DFT results

formula & system & functional & remark & result \\
\hline
interstitial H in a-InGaZnO$_4$ at a reduced density of 4.75 g/cm³ & E$_F$ = E$_{CBM}$, μ = ½E(H$_2$) & HSE06 (relaxed in HSE06) & a learned potential made the glass; not checked against measurements & σ of the defect formation energy E^f over all sampled sites for q = +1 0.24 eV; SD over sites of the formation energy E$_f$ in the -1 charge state (non-hydride configurations excluded at -1) 0.35 eV \\
nitrogen incorporated in place of oxygen in an amorphous oxide of In, Ga and Zn in the atomic ratio 1:1:2 & at E$_F$ = E$_{CBM}$, against ½N$_2$ and ½O$_2$ & HISS & a learned potential made the glass; not checked against measurements, and a related check on crystals missed; a single hole may be bound too weakly & σ of the defect formation energy E^f over all sampled sites for q = 0 0.22 eV \\
O_i in a-In-Ga-Zn-O (In:Ga:Zn = 5:1:3) & E$_F$ = E$_{CBM}$, μ = ½E(O$_2$) & DD-PBE0 & a learned potential made the glass; not checked against measurements, and a related check on crystals missed & σ of the defect formation energy E^f over all sampled sites for q = 0 0.22 eV; σ of the defect formation energy E^f over all sampled sites for q = -2 0.42 eV \\
amorphous indium zinc oxide (In:Zn = 1:5 in atomic ratio) with interstitial chlorine & E$_F$ = E$_{CBM}$, μ = ½E(Cl$_2$) & r²SCAN & a learned potential made the glass; not checked against measurements & σ of the defect formation energy E^f over all sampled sites for q = -1 0.35 eV \\